First-principles data

At the WC level, Cd2Pb2SSe3 (P3m1) shows a hole mass (harmonic mean over directions) of 0.701 m_e.
At the PBEsol level, Ti3Mo5 (Cmmm) shows a bulk modulus of 209 GPa.
According to HSE06, Sc2CrS4 (C2/m) has a volume of 20 Å³ per atom.
According to HSE06, RbMgAs (P4/nmm) (constrained to the RbMgP lattice) has a computed band gap of 2.1 eV.